Q: What does r2SCAN+rVV10 give for the reaction [CHO2]* + MoO2Cl2 → Cl* + [CHO2]MoO2Cl* at a full inhibitor layer of HCOOH (bound by HCOOH + OH* → CHO2* + H2O; 4.5 per nm²) on amorphous Al2O3 with 7.2 OH per nm² (1.11 nm² cell) (remark: an unconfirmed saddle; one patch of a glass that a learned potential made; the slab has a lower form)?
A: The qB(reacting Al, TS) from Bader charge analysis is 2.59 e, the qB(reacting O, TS) from Bader charge analysis is -1.28 e, the qB(reacting Mo, TS) from Bader charge analysis is 2.56 e and the qB(reacting Cl, TS) from Bader charge analysis is -0.73 e.